Calculated properties

crystal	symmetry	case	theory	remark	result
HgK₂Cs₂Sb₂(112̄0) slab	R3̄m	9.1 Å thick layer	HISS	-	ionization potential (IP) 3.2 eV
ordered GaP₀.₈Sb₀.₂(100) slab	I4̄	17.6 Å thick layer	HSE12s+SOC	-	calculated E_g^dir 1.681 eV
PtLaMg₂(010) slab	Cmcm	15.5 Å thick layer	r2SCAN+SOC	-	N(E) within ~0.2 eV of E_F 0.579 states/eV per atom
ZnCdMgSe₃	Cm	neutral Mg vacancy (V_Mg), 36-atom supercell, referenced to the pure elements	MACE-MPA-0 (machine-learned potential)	-	ΔE_f 3.3 eV
ordered PbHf₀.₅Zr₀.₅O₃	R3̄	-	ωB97X	doubtful: the step to a band edge, which was taken from another method's bands, may not hold here	calculated energy band gap 8.6 eV
ordered Ta₀.₁₂₅Nb₀.₈₇₅	I4/mmm	neutral N at an interstitial site (Nᵢ), cell size N_atoms = 32	GGA-PBEsol	-	N(E) within ~0.4 eV of E_F 1.200 states/eV per atom
Cd5S2Se2Te	Cm	-	PET-OMAD-S (machine-learned potential)	-	arithmetic mean of the Voigt and Reuss shear moduli 15.50 GPa; aggregate Young's modulus Y (VRH) 42.25 GPa; isotropic Poisson ratio (VRH) 0.363; longitudinal wave speed c_L in a polycrystal 3.635 km s⁻¹; transverse elastic wave velocity in the polycrystal 1.686 km s⁻¹; elastic Debye temperature θ_D 186.7 K
Cu₃O₂F₂(010) slab	P2₁/c	9.0 Å thick layer	HSE	-	nearest-neighbor distance averaged over all atoms 1.894 angstrom; film thickness measured between the outermost atomic centers 7.726 angstrom; smallest interatomic separation 1.802 angstrom
PbGaIO₆	P312	-	r²SCAN	-	electron effective mass 0.51 m₀
YSc4Al3N8	R3m	-	GW (G0W0 from r2SCAN)	-	calculated width of the largest electronic gap close to E_F 0.942 eV; calculated electronic gap between occupied and empty levels 0.942 eV
V4InC2Sb	P-6m2	Zn substituting for In, 1 in 4	HSE	-	N(E) within ~0.4 eV of E_F 0.497 states/eV per atom
GdS₂(001) slab	P2₁/c	7.8 Å thick layer	GGA-PBEsol	-	electron affinity χ 4.4 eV
ordered Mg₀.₆Zn₀.₄	C2/m	Al atom occupying a Zn lattice site (Al_Zn), substituted fraction x = 1/12	PET-MAD-S 1.6 (machine-learned potential)	-	ΔE_sub 0.3 eV
Sr2HgPBi	P21/m	neutral P-on-Hg antisite, 30-atom cell	HSE	-	calculated electronic gap between occupied and empty levels 0.000 eV
URu2Si2	I4/mmm	(100) surface, 6.2 Å film	DFT-LDA	not the ground state	N(E) within ~0.2 eV of E_F 2.090 states/eV per atom; spin polarisation of the electronic states near the Fermi level 62.54 %; max. atomic spin moment m_s 1.885 μ_B
Fe₁₀O₁₁	P1̄	Co atom occupying a Fe lattice site (Co_Fe) (site 3 of 5), substituted fraction x = 1/20	DFT-LDA	not the ground state; doubtful: it includes the strain energy of another functional's geometry	ΔE_sub 0.7 eV
Al₂FeLiO₆	C2/m	Co atom occupying a Fe lattice site (Co_Fe), substituted fraction x = 1/5	r2SCAN+rVV10	not the ground state; doubtful: the cell isn't fully relaxed	net spin magnetic moment per cell 14 μ_B; max. atomic spin moment m_s 2.554 μ_B
TiCuGe(010) slab	Pnma	3.8 Å thick layer	r2SCAN+SOC	doubtful: it includes the strain energy of another functional's geometry	surface energy γ 1.7 J/m²
inverse spinel NiFe2O4	Imma	Cr substituting for Ni, 1 in 4	r²SCAN	-	calculated width of the largest electronic gap close to E_F 0.279 eV; calculated electronic gap between occupied and empty levels 0.000 eV
Sn₂GeSeTe₂	P3m1	-	N12	-	calculated width of the largest electronic gap close to E_F 0.390 eV; calculated electronic gap between occupied and empty levels 0.390 eV
Zn₃STe₂	Cc	-	HSE	-	cell volume per atom 26 A^3/atom
TiZr₂NaF₁₁	C2/m	-	GGA-PBEsol	-	N(E) within ~0.4 eV of E_F 0.312 states/eV per atom; spin polarisation of the electronic states near the Fermi level 85.06 %; max. atomic spin moment m_s 1.228 μ_B
Sc8P3S4	C2/m	neutral S vacancy (site 3 of 3), 30-atom cell, from the pure elements	r²SCAN	-	ΔE_f 4.7 eV
Al₉Co₂Sr	P6/mmm	-	GGA-PBEsol	-	N(E) within ~0.4 eV of E_F 0.213 states/eV per atom
Cr9Co2Ir	Immm	-	GGA-PBEsol	-	calculated energy band gap 0.0 eV
Ru₂LaSiAs	I4mm	-	r²SCAN	-	E_f -0.9 eV/atom
Au₂TlRbI₄(001) slab	I222	4.3 Å thick layer	GGA-PBEsol	-	ionization potential (IP) 5.9 eV
Ga₃PtRu₂	Cmmm	-	MACE-MPA-0 (machine-learned potential)	-	lowest ω_opt(Γ) (< 0 if imaginary) 85.94 cm-1
Pt₅Fe(101) slab	P4/mmm	8.0 Å thick layer	GGA-PBEsol	-	work function 5.4 eV
VIn₂O₅(001) slab	Cmcm	15.4 Å thick layer	HSE	-	electron affinity χ 4.8 eV
Ge₂MnTe₄	R3̄m	Sn atom occupying a Mn lattice site (Sn_Mn), substituted fraction x = 1/4	HSE	-	net spin magnetic moment per cell 10.88 μ_B; max. atomic spin moment m_s 4.323 μ_B
ordered TiAuAl₀.₅Ga₁.₅	Fmmm	-	GGA-PBEsol	-	calculated energy band gap 0.0 eV